Simulation summary

- intermetallic CuAl₂ (No. 140), randomly distributed substitutional Co on Cu sites, 11.9 per 100 lattice sites, or 36% of the Cu sites: r²SCAN on PBEsol geometries rough proportion of the projected density of states (PDOS) at the Fermi energy due to copper 22 %, rough proportion of the projected density of states (PDOS) at the Fermi energy due to aluminum 30 %, rough proportion of the projected density of states (PDOS) at the Fermi energy due to cobalt 48 %
- 4H-SiC (P63mc) with a substitutional S concentration of 3.0×10²¹/cm³ (6.25% of Si lattice sites), periodic array of neutral dopants, site beside 4 C (quasi-cubic), at the undoped r2SCAN lattice, site symmetry m, no spin-orbit coupling: DFT-r2SCAN (remark: not checked against measurements) calculated centre of gravity of the impurity band in the band gap above the top of the valence band 1.43 eV, calculated offset from the valence band maximum to the bottom of the in-gap dopant band 0.43 eV, calculated highest energy of the in-gap dopant band relative to the VB edge 1.92 eV, electron occupancy of the impurity band in the bandgap 100 %, S contribution to the impurity band in the band gap 28 %, contribution of the atoms neighboring S to the in-gap impurity band 43 %
- WF₆* on N(CH₃)₂-precovered Si-terminated t-WSi₂(112) (3.2 N(CH₃)₂ per nm²), 1.24 nm² cell: RPBE//rev-vdW-DF2 (remark: the same calculation in rev-vdW-DF2 missed its lab check on clean surfaces) energy of adsorption (negative = exothermic) 0.14 eV, weakening of adsorption relative to the clean surface (positive if weaker) 0.40 eV
- chlorinated m-HfO₂(1̄11) with 9.2 Cl/nm², top Hf atom (originally bonded to 4 O and 3 Cl) carrying 1 CF3COO (the surface has 1 Cl fewer), 1.31 nm² cell: r²SCAN+rVV10 (remark: includes the strain of a crowded layer) Bader charge q of the hafnium atom 2.56 e, total Bader charge on the ligands -0.76 e, outward movement of the Hf atom 2.72 Å, shortest hafnium–surface bond length 2.08 Å, number of surface bonds retained by the Hf atom 3